Compound  Symmetry  Functional  Result
tetragonal Mg2AuIn2  No. 139  GGA-PBE  ρ 7.05 g/cc; energy relative to the most stable decomposition products 33 meV atom⁻¹; crystal binding energy relative to isolated atoms 2.41 eV atom⁻¹; electronic density of states at the Fermi level N(EF) 0.42 per eV per atom
rhombohedral InMoF6  No. 148  r²SCAN  ρ 4.69 g/cc; energy relative to the most stable decomposition products 7 meV atom⁻¹; crystal binding energy relative to isolated atoms 4.36 eV atom⁻¹